Calculated properties

interstitial H near the interface of SiO2 on Si0.75Ge0.25(110) strained to Si, 0.6 Å into the Si0.75Ge0.25 from interface 2, bonded to 2 Si at charge +1, bonded to 1 Si at charge -1; HISS (remark: one site in one model; shallow levels aren't counted); thermodynamically stable charge state for E_F at the Si₀.₇₅Ge₀.₂₅ valence band maximum 1 e; most stable defect charge when the Fermi energy is at the bottom of the Si₀.₇₅Ge₀.₂₅ conduction band -1 e